Calculated properties

rutile GeO2 in P42/mnm, (100) surface, 11.1 Å film by PBEsol+D3(BJ) → ionization potential 8.2 eV
trigonal ordered Ga₀.₇₅Al₀.₂₅As (11-20) in P3m1, t_film = 8.1 Å by PBE0@PBE → ionization potential 6.0 eV